DFT results

SCAN predicts that a free-standing 2D crystal of Ge2TeS (remark: doubtful: it includes the strain energy of another functional's geometry) has a ΔE_mix vs. isostructural 2D GeS and 2D GeTe of 31.50 meV atom⁻¹.